r2SCAN gives Ti_Si at the Si core of the vacancy-type Frank partial dislocation in silicon carbide (space group #186) (4H polytype, Burgers vector 1/4[0001], line along ⟨11-20⟩, fault plane (0001), lowest core structure found, one defect per 12.3 Å of line) (remark: this method missed its lab check in Si; the clean core has a lower form, which was corrected for) an E_b to the dislocation (q = 0, E_b > 0 attractive) of 1.12 eV. RPBE gives V_Co at the ⟨a⟩-type edge dislocation on the prismatic plane in cobalt (space group #194) (Burgers vector 1/3⟨11-20⟩, line along [0001], glide plane (1-100), one defect per 8.2 Å of line) (remark: the same calculation in r2SCAN missed its lab check in other metals) a dislocation binding energy E_b (E_b > 0 means attraction) of 1.02 eV. HSE06 on r2SCAN geometries predicts that substitutional Ge on the Ga site at a pure-edge threading dislocation (b = a) in gallium(III) nitride (space group #186) (Burgers vector 1/3⟨11-20⟩, line along [0001], glide plane (1-100), core structure: 5/7 ring, one defect per 10.4 Å of line) (remark: the same calculation in r2SCAN missed its lab check in Si) has an E_b to the dislocation (q = +1, E_b > 0 attractive) of 0.83 eV. HSE06 on r2SCAN geometries predicts that Ta_i at the Lomer dislocation in silicon (space group #227) (Burgers vector 1/2⟨110⟩, line along ⟨110⟩, glide plane (001), core structure: 5/7 ring, one defect per 15.4 Å of line) (remark: the same calculation in r2SCAN missed its lab check; the crystal between the cell's cores is strongly sheared) has a segregation energy from the bulk (charge state 0) to the dislocation core (charge state -1), Fermi level at mid-gap, sign chosen so that positive means attraction of 1.47 eV, an E_b to the dislocation (q = +1, E_b > 0 attractive) of 1.09 eV, an E_b to the dislocation (q = 0, E_b > 0 attractive) of 1.32 eV and an E_b to the dislocation (q = -1, E_b > 0 attractive) of 1.88 eV. r2SCAN on PBEsol geometries predicts that V substituting for Ru at an ⟨a⟩-type edge dislocation on the prismatic plane in ruthenium metal (space group #194) (Burgers vector 1/3⟨11-20⟩, line along [0001], glide plane (1-100), one defect per 8.5 Å of line) (remark: this method missed its lab check in other metals) has a dislocation binding energy E_b (E_b > 0 means attraction) of 0.54 eV. HSE06 on r2SCAN geometries gives interstitial Cu at the As core of the 30° Shockley partial in GaAs (space group F-43m) (Burgers vector 1/6⟨112⟩, line along ⟨110⟩, glide plane (111), core structure: glide set, with its core atoms paired along the line, one defect per 16.0 Å of line) (remark: the same calculation in r2SCAN missed its lab check in Si; includes the potential of a charged line, which depends on the cell) a segregation energy from the bulk (charge state +1) to the dislocation core (charge state -1), Fermi level at mid-gap, sign chosen so that positive means attraction of 1.13 eV. r2SCAN on PBEsol geometries gives phosphorus replacing copper at the 60-degree (1/2)⟨110⟩ dislocation in copper (space group #225) (Burgers vector 1/2⟨110⟩, line along ⟨110⟩, glide plane (111), one defect per 7.6 Å of line) (remark: this method missed its lab check) a dislocation binding energy E_b (E_b > 0 means attraction) of 0.28 eV. PBEsol predicts that Hf on Mo's site at the 1/2⟨111⟩ edge dislocation in Mo (space group Im-3m) (Burgers vector 1/2⟨111⟩, line along ⟨112⟩, glide plane (110), one defect per 7.7 Å of line) (remark: the same calculation in r2SCAN missed its lab check in other metals) has a dislocation binding energy E_b (E_b > 0 means attraction) of 0.78 eV.